Simulation summary

When the (100) surface of SnGeS4 (I-4) is calculated with r²SCAN, the surface energy σ is 0.43 J m-2.
We ran r²SCAN on a (0001)-oriented surface of Mg4 O9 Sb2 (P-3c1) and found that its surface energy σ is 1.22 J m-2.